Sn5Si7 (P3m1) | r²SCAN | lowest ω_opt(Γ) (< 0 if imaginary): 32.99 1/cm | average κ_L at room temperature: 17.06 W/(m K) | κ_lat ⊥ c at room temperature: 22.10 W/(m K)
HgBe3Te4 (P-43m) | HSE | lowest ω_opt(Γ) (< 0 if imaginary): 54.69 1/cm